Computed values

DFT-r2SCAN run on V4WMo3 in Pmmm finished: unscreened plasma energy of free electrons = 7.47 eV, least unscreened plasma energy over polarisations = 7.05 eV, lowest plasmon = 11.38 eV, plasmonic quality −ε1/ε2 at 633 nm = 0.02, sunlight absorbed by an opaque piece = 33 %, daylight through a 10 nm film = 15 %